First-principles data

r2SCAN+rVV10 with HSE06 band edges predicts that a P6<sub>3</sub>mc CdBr<sub>2</sub>(0001) [4H polytype]/Pm-3m BaSnO<sub>3</sub>(100) stack has a valence-band edge of the film above that of the substrate of -1.30 eV and a conduction-band edge of the film above that of the substrate of -0.000819 eV.
r2SCAN+rVV10 predicts that F-43m GaAs(110)/Pm-3m SrZrO<sub>3</sub>(110) has an ideal work of separation (W<sub>sep</sub>) of 1.41 J m⁻², a d<sub>min</sub> (film–substrate) of 1.93 Å and an interface dipole potential of 1.49 eV.
r2SCAN meta-GGA gives a (210)-oriented surface of cubic ScLaSrSiO<sub>6</sub> (F-43m) a specific surface energy of 1.54 J m⁻².
r2SCAN+rVV10 with HSE06 band edges gives Fm-3m NaCl(100) on Pnma YCuS2(100) a valence-band edge of the film above that of the substrate of -2.75 eV and a conduction-band edge of the film above that of the substrate of 1.28 eV.
r2SCAN+rVV10 predicts that C2/c MgGeO<sub>3</sub>(110)/R3m InGaZnO<sub>4</sub>(11-20) has an ideal work of separation (W<sub>sep</sub>) of 1.05 J m⁻², a d<sub>min</sub> (film–substrate) of 1.94 Å and an interface dipole potential of 0.429 eV.
r2SCAN+rVV10 with HSE06 band edges predicts that monolayer MoSe2 on MoSi2(110) (remark: this method failed a lab check: a barrier's change between two contacts, against spectra) has an electron Schottky barrier of 0.540 eV and a hole Schottky barrier of 1.26 eV.
r2SCAN+rVV10 predicts that tetragonal Co<sub>2</sub>DySiB (P4/mmm) (partner: Cu(001)) has a W<sub>ad</sub> on Cu(001) (r²SCAN+rVV10) of 3.45 J m⁻².
r2SCAN+rVV10 predicts that P4<sub>2</sub>/mnm TiO<sub>2</sub>(110)/P2<sub>1</sub>2<sub>1</sub>2<sub>1</sub> BaSiO<sub>3</sub>(001), coincidence cell 2 has an ideal work of separation (W<sub>sep</sub>) of 0.680 J m⁻², a d<sub>min</sub> (film–substrate) of 1.82 Å and an interface dipole potential of 1.47 eV.
r2SCAN+rVV10 gives Fm-3m NaI(100) on I23 Bi12GeO20(100) an ideal work of separation (W<sub>sep</sub>) of 0.521 J m⁻², a d<sub>min</sub> (film–substrate) of 2.28 Å and an interface dipole potential of 0.459 eV.
r2SCAN meta-GGA predicts that tetragonal AlIr<sub>4</sub>TaLi<sub>2</sub> (P4/mmm) has a magnetic moment per atom of 0.00 μB/atom.
r2SCAN+rVV10 predicts that I4/mcm CoSn<sub>2</sub>(110)/Fm-3m HgF<sub>2</sub>(100) (remark: this method failed a lab check: work of separation) has an ideal work of separation (W<sub>sep</sub>) of 2.13 J m⁻².
r2SCAN+rVV10 predicts that Sn(100) on ZnO(11−20) (wurtzite structure) (remark: this method failed a lab check: a work of adhesion's change between two substrates) has a separation work of 0.890 J m⁻² and an adhesion energy W<sub>ad</sub> (capped at twice the metal's surface energy) of 0.886 J m⁻².